Calculated properties

Formula & Symmetry & Method & Remark & ΔEf [eV per atom] \\
\hline
VWRhPt & Pmmm & mBEEF & - & -0.47 \\
orthorhombic ordered ZnS₀.₂₅Se₀.₇₅ & Pmmm & SCAN+rVV10 & doubtful: it includes the strain energy of another functional's geometry & -0.50 \\